Computed values

With rVV10, we obtain for Zr3SSe3Te2 (P3m1) a formation energy of -1.21 eV/atom.

With HSE06, we obtain for WTaNbRu3 (P4mm) (remark: doubtful: it includes the strain energy of another functional's geometry) a formation energy of -0.21 eV/atom.